Computed values

| compound | system | method | PE gain (t = 15.6 fs) [eV] | PE gain (t = 33.2 fs) [eV] | PE gain (t = 50.58 fs) [eV] | PE gain (t = 78.3 fs) [eV] | PE gain (t = 110.1 fs) [eV] | PE gain (t = 157.79 fs) [eV] |
|---|---|---|---|---|---|---|---|---|
| (100) silicon substrate, originally bare with buckled dimers in a p(2×2) pattern, that has taken up 13.5 × 10¹⁴ Br atoms cm⁻² | recoil ejection of Br from the surface, PKA: outermost Br with 1 Br–Si bond to the surface, E_PKA = 5.369 eV, direction: outward normal, cell: 1.18 nm², temperature: 0 K, one trajectory | r2SCAN molecular dynamics | 0.84 | 1.89 | 2.73 | 3.65 | 4.10 | 3.90 |